The (Zr_Al + Hf_Al) complex in wurtzite aluminum nitride (charge -1, spin 1/2, about Cs symmetry, nucleus: Al with 4 N at 1.85 to 1.90 Å, 4.12 Å from the atom with the most spin, mean of 2 alike) was studied in DD-PBE0 on HSE06 geometries (remark: the isotropic part lacks core polarization), where its isotropic ²⁷Al HFCC equals -4.13 MHz and its ²⁷Al anisotropic hyperfine constant b (A∥ = a + 2b) equals 1.63 MHz.
Within HSE06-D3(BJ)//r²SCAN+rVV10, the reaction Hf(SCH3)3* + Cl* + CH3SH(g) → Hf(SCH3)4* + HCl(g) at a top Hf atom (originally bonded to 4 O and 3 Cl) on chlorinated m-HfO2(-111), Cl areal density 9.2 × 10¹⁴ cm⁻² (1.31 nm² surface cell) (remark: not checked against measurements; includes the strain of a crowded layer; may include a rearrangement of the surface) is found to have a ΔE_rxn for the ligand-uptake step of 0.52 eV.
Within r²SCAN on a learned potential's geometries, an additional Cl atom in a-Mo2C (mean of the model structures) (remark: a learned potential made the glass; too high, as those sites weren't relaxed in DFT) is found to have a median ΔE_site of the other sites above the global-minimum site of 3.35 eV.
a single Co adatom on monolayer 1T-HfSe2 was studied in r²SCAN+rVV10 (remark: this method missed its lab check on barriers; may depend on the cell and k-mesh; assumes that the spin changes freely along the path; functionals disagree on its spin), where its adatom migration barrier for hopping in the most favorable direction equals 0.763 eV.